Calculations on Li_Al-V_N in wurtzite AlN [P63mc] (charge -2, spin 1/2, about Cs symmetry, nucleus: N with 4 Al at 1.88 to 1.90 Å, 1.9 Å from the atom with the most spin) with r2SCAN on HSE06 geometries (remark: the sign means little, as η is near 1) yield a quadrupole coupling eQVzz/h of ¹⁴N of 0.09 MHz.

Calculations on Fe_Ga-Li_Ga in wurtzite GaN [P63mc] (charge -1, spin 3, about Cs symmetry, nucleus: N with 1 Fe at 1.88 Å, 2 Ga at 1.90 Å and 1 Li at 2.00 Å, 1.88 Å from the atom with the most spin) with r2SCAN on HSE06 geometries (remark: a state with opposed spins is lower; not HSE06's ground state) yield a quadrupole coupling eQVzz/h of ¹⁴N of -1.39 MHz and a net spin on the atom (in its Voronoi cell) of 0.297 electrons.

With r2SCAN on HSE06 geometries, we obtain for Si_B-H_i in h-BN (at the measured lattice, charge +1, spin 1/2, about Cs symmetry, nucleus: N with 3 B at 1.44 to 1.45 Å, 3.63 Å from the atom with the most spin, mean of 2 alike) (remark: this charge is never the stable one) a quadrupole coupling eQVzz/h of ¹⁴N of -0.05 MHz and a net spin on the atom (in its Voronoi cell) of 0.012 electrons.